Simulation summary

When CH₃-covered Ru(10-11) (cell cross-section 0.93 nm^2) is calculated with RPBE//rev-vdW-DF2 (remark: at best metastable in rev-vdW-DF2; a forced packing, past saturation), the mean adsorption energy per adsorbate at 11.9 per nm² (negative values mean binding) is -0.87 eV and the mean adsorption energy per adsorbate at 13.0 per nm² (negative values mean binding) is -0.68 eV.